Simulation summary

| compound | space group | system | theory | result |
|---|---|---|---|---|
| GdScO2 | R-3m | on the lattice of LuScO2 | PBEsol | calculated band-gap energy 0.00 eV |
| IrGaGe | F-43m | - | HSE06 | average DOS within approximately ±0.2 eV of the Fermi level 0.475 states/eV per atom; mean Fermi velocity ⟨vF⟩ 8.580 10⁵ m/s |